DFT results

Compound & System & Theory & Bader charge of the Y atom (in the top atomic layer) [e] & Bader charge of the Y atom (in the second atomic layer) [e] & Bader charge of the Y atom (in the third atomic layer) [e] & Bader charge of the Y atom (in the fourth atomic layer) [e] & Bader charge of the Y atom (in the sixth atomic layer) [e] \\
\hline
clean InN(10-10) & neutral Y atom on In's site, 1.61 nm² cell & r2SCAN+rVV10 & 1.99 & 2.01 & 2.01 & 2.01 & 2.01 \\